[PBEsol ΔSCF on r2SCAN+rVV10 geometries] amorphous SiO2 with 4.1 OH groups/nm², C atom (in a molecule with no bond to the surface; bonded to 3 H and Si; one of 3 alike) of intact adsorbed SiMe3(NEt2), coverage 0.69 per nm² (remark: its lab check passed, but had no case like this; one small patch, and a learned potential made the glass; the surface is metastable, as it has a lower form; at best metastable, as a reacted form is lower): C 1s BE (vs. E_vac of the adsorbate-free surface, one-point calibration to experiment) = 289.57 eV